Simulation summary

## Br3 Cl1 K1 Pd1 Tl1 (Pm, monoclinic)
PBEsol results
formation energy from the elements: -1.04 eV/atom

## AuSiAs (R3m), +3% uniaxial strain along [11-20], other dimensions held
r2SCAN results
static εr: 11.5